Simulation summary

formula	system	functional	remark	shortest Mo–Mo bond length [angstrom]	longest Mo–Mo bond length [angstrom]	bond length between surface Mo and adsorbate Cl [angstrom]	bond length between surface Mo and adsorbate Al [angstrom]
adsorbate-free Mo (110) facet	surface Mo atom (bonded to 10 Mo, and to Cl and Al of the adsorbate; 0.1 Å above the adsorbate-free surface's top heavy atom) beside reacted AlMe2Cl (split into C2H6Al (on Mo) and Cl (on Mo)), areal coverage of 0.89 per square nanometer	r2SCAN+rVV10	other products may be lower	2.62	3.20	2.52	2.92